crystal  space group  system  functional  remark  result
intermetallic RhAl  Pm-3m, #221  nitrogen atoms inserted at random interstitial positions, defect-to-lattice-site ratio 2.8:100, frozen ions, orientationally averaged  PBEsol + Kubo-Greenwood  not checked against measurements  residual resistivity ρ0 82.0 micro-ohm cm; residual resistivity per unit defect concentration 29 μΩ cm per % of sites
amorphous phase of InGaZnO4 (270 K/ps quench)  -  O atom (bonded to 1 In and 3 Zn; 2.79 Å from the defect) at interstitial H (charge -1; as a hydroxyl; nearest metals Zn at 2.2 Å, Zn at 2.3 Å, In at 2.5 Å, In at 2.6 Å and In at 2.7 Å)  LAK on r²SCAN geometries  such values missed their lab check; a learned potential made the glass; metals trap two of the electrons, and in HSE06 such forms are almost never as stable as charge +1; includes a lasting rearrangement of the glass  ¹⁷O quadrupolar coupling constant C_Q 2.23 MHz
Ca and Zr co-doped wurtzite GaN (16.7% and 16.7% of cation sites, respectively)  -  unstressed, disorder represented by a single Ga32Ca8Zr8N48 quasirandom cell  HSE06  not checked against measurements  ε11^S (static, ⊥ c) 11.13; εzz (static, z ∥ c) at constant strain 14.45
α-cristobalite SiO2(101) with 4.9 Q3 silanols (single Si-OH) per nm²  -  reaction O-Zr(C5H5)(NMe2)2* → O-Zr(C5H5)(NMeCH2)* + HNMe2 (hydrogen transfer between ligands; following O-H* + ZrCp(NMe2)3 → O-Zr(C5H5)(NMe2)2* + HNMe2; the grafted Zr is bonded to one O of the surface), surface supercell of 1.63 nm²  HSE06-D3(BJ)//r²SCAN+rVV10  not checked against measurements  reaction energy to the adsorbed products, before desorption 0.59 eV
HCl adsorbate on a bare m-WO3(001) slab  -  coverage 0.92 × 10¹⁴ cm⁻², molecular state  rev-vdW-DF2//r²SCAN+rVV10  not checked against measurements  E_ads (negative for stable adsorption) -0.54 eV
reaction Cu(Me-amd)* + O* → Cu(CH3NC(CH3)NCH2)* + OH* on Cu(111)  -  Me-amd: N,N'-dimethylacetamidinate  rev-vdW-DF2  -  C-H bond length in the transition state (breaking bond) 1.46 Å; hydrogen-oxygen distance in the activated complex (bond being formed) 1.15 Å; imaginary frequency of the transition state (magnitude, rigid slab) 1143 1/cm; net atomic Bader charges summed over the adsorbate in the transition state -0.83 e; ZPE correction to the forward barrier -0.18 eV
gaseous V(SH)3  -  name: tris(sulfanyl)vanadium  PBE0-D3(BJ)//ωB97X-D3(BJ)  the singlet is spin-contaminated, so the true gap is probably about twice this  triplet-to-singlet electronic energy change 0.45 eV
the reaction MoO2Cl* → MoOCl* + O* on Si-terminated tetragonal MoSi2(112)  -  -  rev-vdW-DF2  this method missed its lab check; the surface itself rearranges; the saddle has no imaginary mode on a rigid slab  transition-state energy relative to the adsorbed reactant 0.87 eV
wurtzite GaN  P63mc, #186  interstitial Fe, charge +2, spin 2, about Cs symmetry, nucleus: Ga with 4 N at 1.85 to 2.07 Å and 1 Fe at 2.40 Å, 2.4 Å from the atom with the most spin, mean of 2 alike  PBEsol on HSE06 geometries  the isotropic part lacks core polarization  isotropic hyperfine parameter a(⁶⁹Ga) -16.5 MHz; b(⁶⁹Ga) (axial hf term, A∥ = a + 2b) 1.02 MHz
a free-standing (111) film of 5 cation layers cut from monoclinic (P21/c) ZrO2  -  2×1 cell, bare  r²SCAN+rVV10  not checked against measurements; the k-mesh can miss a band edge  E_vac − E_VBM averaged over both surfaces 7.11 eV; electron affinity referenced to the mean vacuum level of the two surfaces 2.88 eV; theoretical bandgap (counting any surface states) 4.23 eV
clean C54-TiSi2(001) surface  -  reaction HfI4 → HfI3* + I*, A = 1.57 nm², P = 10 Pa  transition-state theory on optB88-vdW//r²SCAN+rVV10  r2SCAN+rVV10 missed its lab check on sticking probabilities; other bonds change too; the saddle may be that of another motion; the slab has a lower form  Ea(from adsorbed state, 250 °C) in the Arrhenius rate law 0.43 eV; log10(k/s⁻¹) from the adsorbed state at 250 °C 8.7; log10 of the rate constant of the reverse reaction in s⁻¹ at 250 °C 10.0; lg(rf / s⁻¹) per site, reverse reaction excluded, T = 250 °C 3.9
hydrolytic cleavage in water of the silicon–chlorine bond on a halogen-etched silicon surface modeled as a SiH2(SiH3)–Cl cluster  -  in neat water with 3 additional explicit waters, associative route  ωB97M-V/SMD//B3LYP-D4  this method missed its lab check; no saddle was found, so a constrained structure stands in for it  TS1 electronic energy relative to the free reactants (Si-O bond forms) -14.9 kJ mol⁻¹
RuCpEt(CO)2 adsorbed on Ru(0001), with a quarter layer of O in hcp hollows (2×2)  -  coverage 0.99 × 10¹⁴ cm⁻², molecular state  r²SCAN+rVV10  at best metastable, as a reacted form is lower in r2SCAN+rVV10  substrate deformation energy E_def,sub 0.57 eV; E_def(adsorbate) 2.53 eV; ΔE_int of the deformed adsorbate and slab -5.84 eV; non-local van der Waals contribution to the adsorption energy -1.18 eV
bare TiN(100) slab  -  reaction Mo(PhEt)2 → Mo(PhEt)* + PhEt* (Mo(PhEt)2 = bis(ethylbenzene)molybdenum) at a full inhibitor layer of aniline (bound by aniline → C6H6N* + ½ H2; 4.5 per nm²), less one molecule per cell,, A = 1.78 nm², P = 10 Pa  transition-state theory on r²SCAN+rVV10  not checked against measurements; from a constrained structure, not a true saddle; with estimated vibrations  log10 A (s⁻¹), reaction from the adsorbed state, 250 °C 12.8; log10(k/s⁻¹) from the adsorbed state at 250 °C -37.0
*CHOH → *COH + *H on Mo3Si(110) (Si-terminated)  -  -  harmonic transition-state theory on r²SCAN+rVV10//rev-vdW-DF2  the same calculation in rev-vdW-DF2 missed its lab check on barriers  log10 kf(200 °C) in s⁻¹ 5.4; log10 kf(300 °C) in s⁻¹ 6.9; log10 kf(400 °C) in s⁻¹ 8.0; log₁₀(k_−1/s⁻¹), reverse step, per site with θ = 1 for each reacting adsorbate, T = 300 °C 10.0
amorphous TiO2 with 4.1 OH per nm²  -  reaction O-H* + Ru(tmm)(CO)3 → O-Ru(CO)3(tmm·H)* (Ru(tmm)(CO)3 = tricarbonyl(trimethylenemethane)ruthenium) at a full inhibitor layer of 3-hexyne (bound by hexyne + H* → C6H11*; 2.7 per nm²), 1.46 nm² cell  r²SCAN+rVV10  not checked against measurements; one patch of a glass that a learned potential made  transition-state energy referenced to the reactants at infinite separation 1.54 eV; Ea from the adsorbed state 2.03 eV; change in transition-state energy on inhibition, inhibited minus uninhibited, most favourable site on each surface 1.25 eV; E(adsorbed products) − E(separated reactants) 0.52 eV
gas-phase conversion of RhCl(PF3)2 to Rh(SiHCl2)(PF3)2 via silylation by SiH2Cl2 with release of HCl  -  -  transition-state theory with Eckart tunneling on PBE0-D3(BJ)//ωB97X-D3(BJ)  not checked against measurements; overstated, as the saddle lies below the reactants  decadic logarithm of the reaction rate constant in cm³ per molecule per second at 100 °C in the high-pressure limit -13.4; decadic logarithm of the reaction rate constant in cm³ per molecule per second at 200 °C in the high-pressure limit -13.3; decadic logarithm of the reaction rate constant in cm³ per molecule per second at 300 °C in the high-pressure limit -13.5; decadic logarithm of the reaction rate constant in cm³ per molecule per second at 400 °C in the high-pressure limit -13.7
non-polar orthorhombic (Pbcn) HfO2 with Zr on 25% of the cation sites, with the dopants filling adjacent cation planes in turn, normal to the polar phase's a axis  -  fully relaxed Hf24Zr8O64 supercell  HSE06 on r²SCAN+rVV10 geometries  not checked against measurements  total energy relative to the ferroelectric orthorhombic phase (Pca21) 7.3 meV per formula unit
N vacancy with added F near the interface of SiO2 on the polar faces of GaN  -  at a depth of 1.3 Å in GaN, measured from interface 1 between its Ga face (0001) and SiO2  HSE06  one site in one model; shallow levels aren't counted; its depth differs with its charge  stable charge state q at EF = EV (GaN) 2 e; stable charge state at the CBM of GaN 0.00 e
cobalt silicide CoSi2  Fm-3m, #225  vacancy-mediated Au diffusion, on the Si sublattice, in a pair with one Si vacancy  r2SCAN  -  Bader charge of Au in the lowest-energy configuration -0.94 e; Au magnetic moment in the lowest-energy configuration 0.0 Bohr magnetons; ΔV_rel (ground state) -2.7 Å^3; shortest Au-Si distance in the lowest-energy state 2.46 Å; shortest Au-Co distance in the lowest-energy state 2.53 Å
(001) slab in vacuum with 6 cation layers cleaved from bulk θ-Al2O3 (space group C2/m)  -  indexed on a 11.8 × 2.9 × 5.6 Å cell, 2×1 cell, with 1 × (O replaced by 2 F) on each face per 34 Å² cell  r²SCAN+rVV10  not checked against measurements  average bond length in cation layer 1 from the surface (averaged over both surfaces) 1.848 Å; average bond length in cation layer 2 from the surface (averaged over both surfaces) 1.849 Å; average bond length in cation layer 3 from the surface (averaged over both surfaces) 1.850 Å
dimerized Si(100) (2×1) with a single Cl chemisorbed on every dimer atom  -  one impact of a neutral 25 eV Ar atom, incident along the normal, aimed at a point 0.1 Å from the middle of the widest gap between the top atoms, on a line that passes 1.90 Å from Si 1.2 Å below the top and 0.15 Å from Si 2.5 Å below the top, slab at 0 K  r²SCAN molecular dynamics  one trajectory, not a mean  projectile–Cl d_min over the whole run 2.63 Å; projectile–Si d_min over the whole run 1.61 Å; maximum Si recoil energy in the slab 11.78 eV; maximum Cl recoil energy in the slab 0.15 eV
pristine W(110) compared to a-HfO2 with a surface OH density of 6.7 per nm²  -  initial uptake of tetrakis(dimethylamido)hafnium after the inhibitor 3-hexyne (100 Pa; a layer with a one-molecule gap in each cell wherever it stays), precursor supplied at 10 Pa  transition-state theory on optB88-vdW//r²SCAN+rVV10 (no better than guessing on published processes)  r2SCAN+rVV10 missed its lab check on sticking probabilities; first steps on ideal surfaces, not a film's selectivity; one patch of a glass that a learned potential made; this approach missed its lab check on selectivity; uptake on W(110) is rough  log10(R_W(110)/R_HfO2) for uptake at 150 °C -7.8; log10(R_W(110)/R_HfO2) for uptake at 250 °C -8.4; log10(R_W(110)/R_HfO2) for uptake at 350 °C -8.7
gaseous LaBr  -  name: lanthanum monobromide  PBE0-D3(BJ)//ωB97X-D3(BJ)  a ground state's spin is unsure  Eel(S = 1) − Eel(S = 0) -0.01 eV